Crystal & Case & Functional & Remark & Result \\
\hline
(111) face of bare silver & ordered monolayer of the phosphonic acid C12H27O3P (R-PO(OH)2 → RPO3H* + ½ H2, R = dodecyl), 3.97 molecules per square nanometre, with 2 in the computational cell & BEEF-vdW on rev-vdW-DF2 geometries & not checked against measurements & SAM formation energy per molecule vs the unfunctionalized surface and gas-phase precursor (negative if exothermic) -1.37 eV; work function of the bare surface 4.67 eV \\
alpha-phase Al2O3 with a clean exposed (0001) plane & ordered monolayer of the sulfonic acid C4H10O3S (R-SO3H → RSO3* + H*, R = butyl, H* on a surface anion), 5.11 molecules per square nanometre, with 1 in the computational cell & rev-vdW-DF2 & not checked against measurements & SAM formation energy per molecule vs the unfunctionalized surface and gas-phase precursor (negative if exothermic) -2.64 eV; monolayer formation energy per unit area from the uncoated surface and the gas (negative if favourable) -13.5 eV/nm² \\
bare Co(0001) & ordered monolayer of the sulfonic acid C12H26O3S (R-SO3H → RSO3* + ½ H2, R = dodecyl), 3.81 molecules per nm², 1 per cell & optB88-vdW on rev-vdW-DF2 geometries & not checked against measurements & SAM formation energy per molecule vs the unfunctionalized surface and gas-phase precursor (negative if exothermic) -2.69 eV \\
bare Cu(100) & ordered monolayer of the phosphonic acid C12H27O3P (R-PO(OH)2 → RPO3* + H2, R = dodecyl), 5.26 molecules per nm², 2 per cell & optB88-vdW on rev-vdW-DF2 geometries & not checked against measurements & SAM formation energy per molecule vs the unfunctionalized surface and gas-phase precursor (negative if exothermic) -1.83 eV \\
adsorbate-free TiN(100) & ordered monolayer of the carboxylic acid C13H26O2 (R-COOH → RCOO* + ½ H2, R = dodecyl), 3.74 molecules per square nanometre, with 1 in the computational cell & rev-vdW-DF2 & not checked against measurements & SAM formation energy per molecule vs the unfunctionalized surface and gas-phase precursor (negative if exothermic) -3.22 eV; monolayer formation energy per unit area from the uncoated surface and the gas (negative if favourable) -12.0 eV/nm²; work function of the bare surface 3.20 eV \\
(0001) face of bare ruthenium & ordered monolayer of the thiol C11H22S (R-SH → RS* + ½ H2, R = undec-10-enyl), 3.97 molecules per square nanometre, with 1 in the computational cell & optB88-vdW on rev-vdW-DF2 geometries & not checked against measurements & SAM formation energy per molecule vs the unfunctionalized surface and gas-phase precursor (negative if exothermic) -3.21 eV \\
clean (001) surface of monoclinic WO3 & ordered monolayer of the amine C8H19N (R-NH2 → RNH2*, R = octyl), 3.69 molecules per square nanometre, with 2 in the computational cell & r²SCAN+rVV10 on rev-vdW-DF2 geometries & not checked against measurements & SAM formation energy per molecule vs the unfunctionalized surface and gas-phase precursor (negative if exothermic) -2.21 eV \\
adsorbate-free Cu2O(111) & ordered monolayer of the phosphonic acid C18H39O3P (R-PO(OH)2 → RPO3H* + H*, R = octadecyl, H* on a surface anion), 4.84 molecules per square nanometre, with 3 in the computational cell & optB88-vdW on rev-vdW-DF2 geometries & not checked against measurements; a non-stoichiometric surface may be more stable; not every molecule is bonded to the surface; protons moved, so the layer isn't quite the equation's product; includes a rearrangement of the surface & SAM formation energy per molecule vs the unfunctionalized surface and gas-phase precursor (negative if exothermic) -4.14 eV \\
(110) face of bare molybdenum & ordered monolayer of the amine C18H39N (R-NH2 → RNH2*, R = octadecyl), 4.77 molecules per square nanometre, with 1 in the computational cell & r²SCAN+rVV10 on rev-vdW-DF2 geometries & not checked against measurements & SAM formation energy per molecule vs the unfunctionalized surface and gas-phase precursor (negative if exothermic) -2.55 eV; work function of the bare surface 4.76 eV \\
bare monoclinic HfO2(-111) & ordered monolayer of the thiol C6H5F9S (R-SH → RS* + H*, R = 1H,1H,2H,2H-perfluorohexyl, H* on a surface anion), 3.44 molecules per nm², 3 per cell & rev-vdW-DF2 & not checked against measurements; protons moved, so the layer isn't quite the equation's product & SAM formation energy per molecule vs the unfunctionalized surface and gas-phase precursor (negative if exothermic) -1.74 eV; monolayer formation energy per unit area from the uncoated surface and the gas (negative if favourable) -6.0 eV/nm² \\
bare AlN(10-10) & ordered monolayer of the thiol C8H18S (R-SH → RS* + H*, R = octyl, H* on a surface anion), 2.59 molecules per nm², 2 per cell & r²SCAN+rVV10 on rev-vdW-DF2 geometries & not checked against measurements & SAM formation energy per molecule vs the unfunctionalized surface and gas-phase precursor (negative if exothermic) -3.76 eV \\
silanol-terminated alpha-quartz SiO2(0001) (9.7 OH nm⁻², all geminal) & ordered monolayer of the aminosilane C16H37NSi (O-H* + R-SiMe2(NMe2) → O-SiMe2R* + HNMe2, R = dodecyl), 3.25 molecules per square nanometre, with 2 in the computational cell & r²SCAN+rVV10 on rev-vdW-DF2 geometries & not checked against measurements & SAM formation energy per molecule vs the unfunctionalized surface and gas-phase precursor (negative if exothermic) -1.09 eV \\
(111) face of bare gold & ordered monolayer of the thiol C11H25NS (R-SH → RS* + ½ H2, R = 11-aminoundecyl), 5.49 molecules per square nanometre, with 2 in the computational cell & rev-vdW-DF2 & not checked against measurements; without the metal adatoms that real thiolates bind; without the herringbone reconstruction & SAM formation energy per molecule vs the unfunctionalized surface and gas-phase precursor (negative if exothermic) -1.40 eV; monolayer formation energy per unit area from the uncoated surface and the gas (negative if favourable) -7.7 eV/nm² \\
(110) face of bare tungsten & ordered monolayer of the carboxylic acid C9H18O2 (R-COOH → RCOO* + ½ H2, R = octyl), 4.04 molecules per square nanometre, with 2 in the computational cell & r²SCAN+rVV10 on rev-vdW-DF2 geometries & not checked against measurements; a carboxylate has bent over, and binds through its carbon too & SAM formation energy per molecule vs the unfunctionalized surface and gas-phase precursor (negative if exothermic) -2.86 eV \\
pristine anatase TiO2(101) & ordered monolayer of the phosphonic acid C18H39O3P (R-PO(OH)2 → RPO3H* + H*, R = octadecyl, H* on a surface anion), 5.17 molecules per square nanometre, with 2 in the computational cell & optB88-vdW on rev-vdW-DF2 geometries & not checked against measurements; protons moved, so the layer isn't quite the equation's product & SAM formation energy per molecule vs the unfunctionalized surface and gas-phase precursor (negative if exothermic) -4.13 eV \\
Ge(100)-(2×1), with one H on each dimer atom & ordered monolayer of the alkene C6H12 (Ge-H* + R-CH=CH2 → Ge-CH2CH2R*, R = butyl), 3.13 molecules per nm², 1 per cell & rev-vdW-DF2 & not checked against measurements & SAM formation energy per molecule vs the unfunctionalized surface and gas-phase precursor (negative if exothermic) -1.62 eV; monolayer formation energy per unit area from the uncoated surface and the gas (negative if favourable) -5.0 eV/nm² \\